{"compound": "FeB-type SiTi (010)", "space_group": "Pnma, #62", "system": "7.3 Å film", "method": "DFT (PBE)", "density of states within about 0.2 eV of the Fermi level [states/eV per atom]": 0.676}
{"compound": "LuSi2", "space_group": "P6/mmm", "system": "(11-20) surface, 8.2 Å film", "method": "DFT (PBE)", "density of states within about 0.2 eV of the Fermi level [states/eV per atom]": 0.324}